GW (G₀W₀@r2SCAN) run on monoclinic CdIn4O8Zn (C2/m, #12), O_{i}×, supercell of 28 atoms finished: theoretical largest gap near E_F = 1.688 eV, theoretical energy of the lowest unoccupied state relative to the highest occupied state = 1.688 eV
PBEsol run on cubic HfPdRhSn (F-43m, #216) finished: theoretical energy gap = 0.00 eV
r²SCAN run on orthorhombic IrScTi (Pnma, #62) finished: ΔH_f = -0.87 eV/atom
PET-OMat-S (machine-learned potential) run on tetragonal ordered HgS0.25Te0.75 (P-4m2, #115) finished: compression modulus = 35 GPa
r²SCAN run on monoclinic As2Au4Ba (C2/m, #12), (100)-oriented surface, 8.0 Å thick layer finished: work function = 4.49 eV
r2SCAN+D3(BJ) run on CrB-type GeY (Cmcm, #63) finished: electronic density of states near the Fermi level (within about 0.2 eV) = 0.446 states/eV per atom, ⟨v_F⟩ = 5.184 10⁵ m/s
BEEF-vdW run on rhombohedral CoNi4Pt2 (R3m, #160), (11-20)-oriented surface, 6.5 Å thick layer finished: net spin moment = 0.80 Bohr magnetons per atom
MS2 run on tetragonal GeRuSi (P4/nmm, #129), (001)-oriented surface, 10.7 Å thick layer (remark: doubtful) finished: electronic density of states near the Fermi level (within about 0.2 eV) = 0.315 states/eV per atom